Calculated properties

compound  symmetry  method  result
rhombohedral V₂Mn₃Ca₂Ba₇O₂₀  R3̄m  r2SCAN+U  K0 96 GPa
LiGa(NH2)4  P21  r2SCAN+rVV10  density of states effective mass of holes 3.0 m0; NV (300 K) 1.3e+20 cm⁻³; valence-band separation Ev1 − Ev2 0.18 eV